Simulation summary

At the the RPA on a reaction (on r2SCAN's orbitals, with some energies from r2SCAN) level, tetragonal BiMgK in P4/nmm, no. 129 (remark: with the correction of another form of a product) shows a ΔE_RPA for release of Mg(s) of 1.01 eV per Mg atom.